First-principles data

gaseous AlMe2(iBu) was studied in PBE0-D3(BJ), where its dipole moment equals 0.11 D, its HOMO energy equals -7.10 eV, its calculated HOMO-LUMO gap equals 6.68 eV, its zero-point energy equals 502.5 kJ/mol, its standard entropy at 298 K equals 448 J/(mol K) and its harmonic wavenumber of the strongest infrared band equals 751 cm-1.

gaseous Ti(OMe)4(OMe2) was studied in PBE0-D3(BJ), where its dipole moment equals 1.30 D, its HOMO energy equals -7.25 eV, its calculated HOMO-LUMO gap equals 6.65 eV, its zero-point energy equals 653.7 kJ/mol, its standard entropy at 298 K equals 614 J/(mol K) and its harmonic wavenumber of the strongest infrared band equals 1150 cm-1.

gaseous CrMe2 (name: dimethylchromium) was studied in ωB97M-V without VV10//ωB97X-D3(BJ), where its dipole moment equals 2.60 D.

Within ωB97M-V without VV10//ωB97X-D3(BJ), gaseous GaCl2(NHtBu) (name: (tert-butylamido)dichlorogallium) is found to have a dipole moment of 3.08 D.

Within ωB97M-V without VV10//ωB97X-D3(BJ), gaseous Ru(allyl)2(CO)2 (name: bis(allyl)dicarbonylruthenium) is found to have a dipole moment of 1.90 D.

an isolated pair of neutral Cl and Zr atoms (lowest electronic state found, positive if the Zr end is positive) was studied in scalar-relativistic r2SCAN, where its dipole moment (1.2 Å apart) equals -0.69 D, its dipole moment (1.3 Å apart) equals -0.19 D, its dipole moment (1.4 Å apart) equals 0.10 D, its dipole moment (1.5 Å apart) equals 0.40 D, its dipole moment (1.6 Å apart) equals 0.49 D and its dipole moment (1.8 Å apart) equals 0.51 D.

gaseous Re(CH3)F5 was studied in ωB97X-D3(BJ), where its dipole moment equals 2.77 D.

Within ωB97X-D3(BJ), gaseous MoO(SiH2ClO)Cl3 is found to have a dipole moment of 2.94 D.

gaseous [Hf(OH)4]2 was studied in PBE0-D3(BJ), where its dipole moment equals 0.03 D, its HOMO energy equals -8.33 eV, its calculated HOMO-LUMO gap equals 7.75 eV, its zero-point energy equals 272.0 kJ/mol, its standard entropy at 298 K equals 603 J/(mol K) and its harmonic wavenumber of the strongest infrared band equals 257 cm-1.

Within PBE0-D3(BJ), gaseous Ti(CH2tBu)Cl3 is found to have a dipole moment of 2.45 D, a HOMO energy of -8.15 eV, a calculated HOMO-LUMO gap of 5.19 eV, a zero-point energy of 400.0 kJ/mol, a standard entropy at 298 K of 483 J/(mol K) and a harmonic wavenumber of the strongest infrared band of 498 cm-1.

Within rev-vdW-DF2, gaseous ZnC10H20N2S4, the monomer of Zn2(S2CNEt2)4 (from the crystal with space group P21/c, 2 formula units per primitive cell) is found to have a dipole moment of 0.00 D and a lowest harmonic wavenumber of 18 cm-1.

gaseous AlMe(OEt) (name: ethoxo(methyl)aluminium) was studied in ωB97M-V without VV10//ωB97X-D3(BJ), where its dipole moment equals 0.57 D.

Within PBE0-D3(BJ), gaseous Ti(iBu)4 is found to have a dipole moment of 0.16 D, a HOMO energy of -6.85 eV, a calculated HOMO-LUMO gap of 5.74 eV, a zero-point energy of 1259.6 kJ/mol, a standard entropy at 298 K of 716 J/(mol K) and a harmonic wavenumber of the strongest infrared band of 3114 cm-1.

Within ωB97M-V without VV10//ωB97X-D3(BJ), gaseous GeFI (name: fluoroiodogermylene) is found to have a dipole moment of 2.24 D.

gaseous GeCl3OCHO was studied in ωB97X-D3(BJ), where its dipole moment equals 1.50 D.

Within ωB97M-V without VV10//ωB97X-D3(BJ), gaseous InOCl (name: chlorooxoindium) is found to have a dipole moment of 3.40 D.

gaseous In(iPr)3 (name: triisopropylindium) was studied in ωB97M-V without VV10//ωB97X-D3(BJ), where its dipole moment equals 0.46 D.

Within scalar-relativistic r2SCAN, the S + La system (two neutral atoms in free space) (lowest electronic state located, positive if the negative end points away from La) is found to have a dipole moment (1.2 Å apart) of 1.94 D, a dipole moment (1.3 Å apart) of 2.36 D, a dipole moment (1.4 Å apart) of 0.92 D, a dipole moment (1.5 Å apart) of -1.52 D, a dipole moment (1.6 Å apart) of -0.97 D and a dipole moment (1.8 Å apart) of 1.05 D.

Within PBE0-D3(BJ), gaseous AlBr3(py) (py: pyridine) is found to have a dipole moment of 8.82 D, a HOMO energy of -7.61 eV, a calculated HOMO-LUMO gap of 4.96 eV, a zero-point energy of 250.6 kJ/mol, a standard entropy at 298 K of 466 J/(mol K) and a harmonic wavenumber of the strongest infrared band of 467 cm-1.

gaseous Mo(SiCl3)F5 was studied in ωB97X-D3(BJ), where its dipole moment equals 1.58 D.

Within PBE0-D3(BJ), gaseous CO is found to have a dipole moment of 0.12 D, a HOMO energy of -10.72 eV, a calculated HOMO-LUMO gap of 10.01 eV, a zero-point energy of 13.4 kJ/mol and a standard entropy at 298 K of 198 J/(mol K).

gaseous [Ga(OEt)]2 was studied in PBE0-D3(BJ), where its dipole moment equals 0.22 D, its HOMO energy equals -5.77 eV, its calculated HOMO-LUMO gap equals 4.95 eV, its zero-point energy equals 368.5 kJ/mol, its standard entropy at 298 K equals 459 J/(mol K) and its harmonic wavenumber of the strongest infrared band equals 468 cm-1.

gaseous Si(OMe)4 was studied in PBE0-D3(BJ), where its dipole moment equals 0.00 D, its HOMO energy equals -8.13 eV, its calculated HOMO-LUMO gap equals 7.99 eV, its zero-point energy equals 451.4 kJ/mol, its standard entropy at 298 K equals 476 J/(mol K) and its harmonic wavenumber of the strongest infrared band equals 1152 cm-1.

gaseous Ru(allyl)I(CO)2 (name: (allyl)dicarbonyliodoruthenium) was studied in ωB97M-V without VV10//ωB97X-D3(BJ), where its dipole moment equals 5.00 D.

Within scalar-relativistic r2SCAN, the C + Ne system (two neutral atoms in free space) (lowest electronic state located, positive if the negative end points away from Ne) is found to have a dipole moment (0.07 Å apart) of -0.59 D, a dipole moment (0.1 Å apart) of -1.03 D, a dipole moment (0.125 Å apart) of -1.36 D, a dipole moment (0.15 Å apart) of -1.63 D, a dipole moment (0.2 Å apart) of -2.07 D and a dipole moment (0.25 Å apart) of -2.24 D.

the F + Xe system (two neutral atoms in free space) (lowest electronic state located, positive if the negative end points away from Xe) was studied in scalar-relativistic r2SCAN, where its dipole moment (1.8 Å apart) equals 1.35 D, its dipole moment (2 Å apart) equals 2.18 D and its dipole moment (2.2 Å apart) equals 2.55 D.

an isolated pair of neutral Pd and Sn atoms (lowest electronic state found, positive if the Sn end is positive) was studied in scalar-relativistic r2SCAN, where its dipole moment (0.8 Å apart) equals 1.41 D, its dipole moment (0.9 Å apart) equals 0.15 D, its dipole moment (1 Å apart) equals 0.15 D, its dipole moment (1.1 Å apart) equals 1.25 D, its dipole moment (1.2 Å apart) equals 0.01 D and its dipole moment (1.3 Å apart) equals -0.44 D.

gaseous SnF4(NHMe2) was studied in PBE0-D3(BJ), where its dipole moment equals 7.21 D, its HOMO energy equals -9.63 eV, its calculated HOMO-LUMO gap equals 7.75 eV, its zero-point energy equals 274.9 kJ/mol, its standard entropy at 298 K equals 435 J/(mol K) and its harmonic wavenumber of the strongest infrared band equals 630 cm-1.

Within ωB97M-V without VV10//ωB97X-D3(BJ), gaseous TaEtCl4 (name: tetrachloro(ethyl)tantalum) is found to have a dipole moment of 1.71 D.

gaseous CaBr2 (name: calcium dibromide) was studied in ωB97M-V without VV10//ωB97X-D3(BJ), where its dipole moment equals 0.00 D.

gaseous [BeF2]2 was studied in PBE0-D3(BJ), where its dipole moment equals 0.01 D, its HOMO energy equals -11.49 eV, its calculated HOMO-LUMO gap equals 10.56 eV, its zero-point energy equals 41.8 kJ/mol, its standard entropy at 298 K equals 315 J/(mol K) and its harmonic wavenumber of the strongest infrared band equals 1282 cm-1.

Within rev-vdW-DF2, gaseous Cl5Sb, the monomer of Sb2Cl10 (SMILES [Cl][Sb-]1([Cl])([Cl])([Cl])[Cl+][Sb-]([Cl])([Cl])([Cl])([Cl])[Cl+]1) (from the crystal with space group P21/c, 4 formula units per primitive cell) is found to have a dipole moment of 0.00 D and a lowest harmonic wavenumber of 53 cm-1.